Relaxed structures from a DFT study of the aqueous cleavage of the Si-O bond of SiF3-OAl(OH)2(H2O) (a cluster model of a silicate of Al) by F⁻; 3 further explicit waters

They can include metastable forms and fragments. Learned potentials proposed many of the starting structures.

The reactants' complex (1 Al, 4 F, 10 H, 7 O and 1 Si atoms, charge -1, singlet), relaxed in B3LYP-D4 in a continuum of water:
23
pbc="F F F"
O 0.717 0.669 1.141
Al 0.123 -0.99 0.773
O -1.389 -1.287 1.607
O 1.421 -2.138 0.994
O -0.285 -1.021 -0.942
Si -0.358 -0.265 -2.303
F 0.154 -1.147 -3.529
F 0.503 1.076 -2.364
F -1.838 0.175 -2.707
F 2.831 1.348 0.369
O -1.202 2.444 0.496
O -3.16 0.548 0.674
O 3.373 -1.083 -0.723
H 0.057 1.388 0.936
H -1.388 -1.315 2.574
H 1.763 1.016 0.762
H 1.774 -2.28 1.883
H -1.967 1.812 0.48
H -1.093 2.737 -0.421
H -3.482 0.22 -0.179
H -2.573 -0.173 1.025
H 3.27 -0.158 -0.403
H 2.749 -1.575 -0.143

The products' complex (1 Al, 4 F, 10 H, 7 O and 1 Si atoms, charge -1, singlet), relaxed in B3LYP-D4 in a continuum of water:
23
pbc="F F F"
O 0.668 -2.361 -0.289
Al 1.578 -1.07 0.479
O 3.264 -1.481 0.63
O 1.335 0.241 -0.796
O 0.847 -0.354 1.903
Si -2.476 -0.428 -1.313
F -3.075 -0.569 -2.83
F -4.032 -0.573 -0.69
F -0.922 -0.147 -2.044
F -2.371 1.091 -0.68
O 1.342 2.686 0.047
O -0.707 1.827 1.592
O -1.944 -1.718 -0.456
H 0.756 -3.259 0.057
H 3.805 -0.971 1.248
H 1.391 1.219 -0.516
H 0.502 0.14 -1.326
H 1.061 3.327 -0.624
H 0.551 2.548 0.635
H -1.362 1.582 0.917
H -0.196 0.992 1.765
H -0.977 -1.949 -0.476
H 0.961 -0.773 2.767

An intermediate (1 Al, 4 F, 10 H, 7 O and 1 Si atoms, charge -1, singlet), relaxed in B3LYP-D4 in a continuum of water:
23
pbc="F F F"
O 1.561 1.017 2.486
Al 1.161 0.148 1.03
O 2.396 -0.876 0.319
O 0.743 1.407 -0.264
O -0.257 -0.805 1.283
Si -1.733 -1.16 0.747
F -1.246 -2.622 -0.029
F -2.263 -0.636 -0.718
F -2.738 -2.05 1.686
F -2.46 0.263 1.426
O 0.996 -2.189 -1.631
O 0.505 0.299 -2.612
O -1.506 2.592 0.397
H 2.359 1.562 2.497
H 3.251 -0.491 0.081
H -1.932 1.822 0.836
H -0.083 1.948 -0.051
H 1.596 -1.796 -0.947
H 0.197 -2.437 -1.122
H 0.629 1.037 -1.203
H -0.4 0.365 -2.955
H 0.619 -0.655 -2.35
H -1.397 3.258 1.094

An intermediate (1 Al, 4 F, 10 H, 7 O and 1 Si atoms, charge -1, singlet), relaxed in B3LYP-D4 in a continuum of water:
23
pbc="F F F"
O 2.745 1.701 -0.502
Al 1.478 0.664 0.067
O 1.92 -0.152 1.543
O 0.92 -0.514 -1.209
O -0.089 1.507 0.352
Si -1.905 1.277 -0.167
F -3.541 1.108 -0.549
F -2.273 2.08 1.282
F -1.9 -0.221 0.654
F -1.814 2.764 -0.982
O -0.138 -1.916 1.922
O 0.771 -2.991 -0.401
O -1.363 0.422 -1.607
H 2.626 2.17 -1.339
H 2.831 -0.452 1.663
H -0.043 -0.223 -1.488
H 0.885 -1.496 -0.963
H 0.658 -1.328 1.928
H -0.831 -1.339 1.541
H 0.372 -2.755 0.479
H 0.092 -3.505 -0.866
H -1.348 0.999 -2.385
H -0.053 2.202 1.027

An intermediate (1 Al, 4 F, 10 H, 7 O and 1 Si atoms, charge -1, singlet), relaxed in B3LYP-D4 in a continuum of water:
23
pbc="F F F"
O 1.469 1.712 -0.33
Al -0.284 1.706 -0.168
O -0.989 3.198 0.409
O -1.01 1.264 -1.705
O -0.601 0.434 1.102
Si -0.882 -1.396 1.269
F -2.02 -1.052 2.462
F 0.374 -1.424 2.395
F -2.021 -1.308 0.038
F -1.114 -3.057 1.421
O -0.127 -1.107 -2.513
O 2.719 -0.548 0.186
O 0.39 -1.679 -0.026
H 1.871 2.302 -0.981
H -0.639 3.59 1.219
H -1.972 1.331 -1.784
H 1.316 -1.299 0.124
H -0.514 -0.206 -2.312
H -0.853 -1.625 -2.892
H 2.342 0.364 0.012
H 3.077 -0.516 1.087
H 0.147 -1.518 -0.996
H -0.678 0.833 1.983

An intermediate (1 Al, 4 F, 10 H, 7 O and 1 Si atoms, charge -1, singlet), relaxed in B3LYP-D4 in a continuum of water:
23
pbc="F F F"
O 1.819 1.217 0.992
Al 1.48 -0.415 0.441
O 2.927 -1.158 -0.186
O 0.656 -1.17 1.797
O 0.23 -0.221 -0.923
Si -0.557 -1.476 -1.742
F -1.486 -0.363 -2.579
F 0.407 -2.56 -0.876
F 0.027 -2.072 -3.141
F -1.897 -2.167 -1.127
O -0.584 2.425 1.478
O -0.599 2.167 -1.2
O -1.8 -0.035 2.048
H 2.337 1.791 0.413
H 2.831 -2.017 -0.616
H 0.561 -2.132 1.778
H -0.931 -0.509 1.958
H 0.335 2.06 1.403
H -1.115 1.632 1.722
H -0.72 2.39 -0.235
H -1.484 2.192 -1.593
H -2.32 -0.322 1.282
H -0.117 0.743 -1.093

A reactant or product on its own (1 Al, 3 F, 4 H, 4 O and 1 Si atoms, singlet), relaxed in B3LYP-D4 in a continuum of water:
13
pbc="F F F"
O 1.405 0.826 1.718
Al -0.058 0.468 0.868
O -1.6 0.454 1.65
O -0.196 1.809 -0.448
O 0.146 -1.024 -0.011
Si 0.246 -2.004 -1.217
F -0.971 -3.029 -1.301
F 0.281 -1.276 -2.635
F 1.555 -2.912 -1.174
H 1.425 1.574 2.329
H -1.845 1.19 2.227
H -0.971 1.849 -1.036
H 0.582 2.076 -0.97
